DFT results

Crystal & Case & Functional & Density of states within about 0.2 eV of the Fermi level [states/eV per atom] \\
\hline
Rh$_5$V$_4$ & (100)-cut slab, t$_{film}$ ≈ 8 Å, surface ∥ parent {110}_cubic & rev-vdW-DF2 & 1.281 \\